First-principles data

According to transition-state theory on optB88-vdW//r2SCAN+rVV10, the reaction O-H* + Si3H8 → O-SiH(SiH3)2* + H2 on amorphous SiO2 with 4.1×10¹⁴ OH/cm² (cell footprint 1.45 nm², gas pressure set to 10 Pa) (remark: not checked against measurements; one patch of a glass that a learned potential made; the slab has a lower form) has a log10 of the first-order rate constant for desorption of the gaseous product in s⁻¹ at 250 °C of 12.3.